{"formula": "ordered GaP0.5As0.5", "sg": "P3m1", "case": "P3m1 order with 17% unlike pairs", "xc": "PBEsol", "total energy with respect to the P3m1 configuration with 33% unlike-atom pairs [meV/atom]": -0.101}
{"formula": "ordered Ga0.5Al0.5N", "sg": "P3m1", "case": "P3m1 order with 50% unlike pairs", "xc": "PBE", "total energy with respect to the P3m1 configuration with 33% unlike-atom pairs [meV/atom]": 0.757}
{"formula": "ordered Ga0.5Al0.5As", "sg": "P3m1", "case": "P3m1 order with 17% unlike pairs", "xc": "PBEsol", "total energy with respect to the P3m1 configuration with 33% unlike-atom pairs [meV/atom]": -0.801}
{"formula": "CoO2Zn", "sg": "P3m1", "case": "P3m1 order with 50% unlike pairs", "xc": "SCAN", "remark": "doubtful: it includes the strain energy of another functional's geometry", "total energy with respect to the P3m1 configuration with 33% unlike-atom pairs [meV/atom]": -0.497}